Simulation summary

1. Cs3Ga2O6Tl in C2/m, #12: DFT (r2SCAN) G_Hill 32.09 GPa, Young's modulus (Voigt–Reuss–Hill average) 87.00 GPa, energy relative to the composition-weighted average of CsTlO2 and CsGaO2 in their R-3m forms 12.67 meV atom⁻¹, Poisson's ratio (Voigt–Reuss–Hill average) 0.356, vL (polycrystal) 4.431 km/s, speed of sound (shear waves, polycrystal) 2.098 km/s
2. CoCu3Ni4 in P3m1, #156: MACE-MPA-0 (machine-learned potential) G_Hill 67.60 GPa, Young's modulus (Voigt–Reuss–Hill average) 178.7 GPa, elastic stiffness constant C11 277.3 GPa, elastic stiffness constant C12 144.3 GPa, elastic stiffness constant C13 89.47 GPa, elastic stiffness constant C33 303.7 GPa
3. O6Ru2Sr in P-31m, #162: PET-OMat-S (machine-learned potential) G_Hill 38.44 GPa, Young's modulus (Voigt–Reuss–Hill average) 101.1 GPa, elastic stiffness constant C11 212.1 GPa, elastic stiffness constant C12 113.6 GPa, elastic stiffness constant C13 52.63 GPa, elastic stiffness constant C33 84.56 GPa
4. AlCu5Ni2Pt2 in C2, #5: EAM (force field) G_Hill 44.77 GPa, Young's modulus (Voigt–Reuss–Hill average) 121.3 GPa, Poisson's ratio (Voigt–Reuss–Hill average) 0.354, vL (polycrystal) 4.123 km/s, speed of sound (shear waves, polycrystal) 1.958 km/s, elastic Debye temperature θD 285.5 K